Simulation summary

Calculations on the (303̄1) surface plane of SrNi₃In₂ [P6/mmm, hexagonal] with RPBE yield an adsorption energy of O by RPBE of -0.47 eV. With RPBE, we obtain for the (101̄0) surface plane of Pd₆Sn₂Si [P6̄2m, hexagonal] an adsorption energy of O by RPBE of 1.40 eV, an adsorption energy of CO by RPBE of -0.85 eV and an adsorption energy of O less that of CO by RPBE of 2.25 eV. With RPBE, we obtain for the (101̄1) surface plane of Ba₂Pt₃Ag₈Cd₆ [R3̄m, rhombohedral] an adsorption energy of O by RPBE of 0.26 eV, an adsorption energy of CO by RPBE of -1.53 eV and an adsorption energy of O less that of CO by RPBE of 1.79 eV. With RPBE, we obtain for the (100) surface plane of NaLiRh₅Au₅In₂₀ [Cm, monoclinic] an adsorption energy of O by RPBE of 0.24 eV, an adsorption energy of CO by RPBE of -1.34 eV and an adsorption energy of O less that of CO by RPBE of 1.58 eV. Calculations on the (101̄4) surface plane of NiMnO₂ [R3̄m, rhombohedral] with RPBE yield an adsorption energy of O by RPBE of 0.66 eV, an adsorption energy of CO by RPBE of -0.80 eV and an adsorption energy of O less that of CO by RPBE of 1.45 eV. Calculations on the (001) surface plane of FeNi₁₅Zn₄ [P1̄, triclinic] with RPBE yield an adsorption energy of O by RPBE of 0.16 eV, an adsorption energy of CO by RPBE of -1.27 eV and an adsorption energy of O less that of CO by RPBE of 1.44 eV. Calculations on the (010) surface plane of TaNiPd₄Au₄ [Cmmm, orthorhombic] with RPBE yield an adsorption energy of O by RPBE of 3.00 eV. With RPBE, we obtain for the (010) surface plane of Pt₄AlSn₃Te₄ [P1, triclinic] (slab: large) an adsorption energy of O by RPBE of 0.76 eV, an adsorption energy of CO by RPBE of -0.71 eV and an adsorption energy of O less that of CO by RPBE of 1.47 eV.